Simulation summary

BaMgMnBi2 (P-3m1); r²SCAN with spin-orbit coupling in second variation; orbital magnetic moment of the most magnetic atom (r2SCAN) 0.061 Bohr magnetons
PdCs$_2$As$_2$ (Cmcm, orthorhombic); DFT-r2SCAN; r2SCAN-calculated ε$_{inf}$ 6.91
SnCoSc (P6$_3$mc, hexagonal); DFT-r2SCAN; mass density 6.72 g/cm^3; E$_{compound}$ − E$_{competing}$ phases 43 meV atom⁻¹; cohesive energy E$_c$ 4.43 eV atom⁻¹; total DOS at the Fermi energy 0.47 per eV per atom
Ti$_3$B$_4$ (Immm, orthorhombic); DFT-PBE; modulus of rigidity (G) 215 GPa; Young's modulus of elasticity 489 GPa
TaTe$_2$Br$_6$ (P-1, triclinic); DFT-r2SCAN; volume per atom 40.7 A^3/atom
AsTeCl (P-3m1, trigonal); r²SCAN+D4; mass density 4.74 g/cm^3; E$_{compound}$ − E$_{competing}$ phases 39 meV atom⁻¹
ReTa$_2$SeS$_5$ (Cm, monoclinic); r²SCAN+rVV10; volume per atom 19.1 A^3/atom
VFe$_3$O$_6$ (Pna2$_1$, orthorhombic); r²SCAN+U; maximum local moment m$_{max}$ 3.90 Bohr magnetons; lowest energy among non-FM spin configurations, referenced to FM -178.9 meV per magnetic atom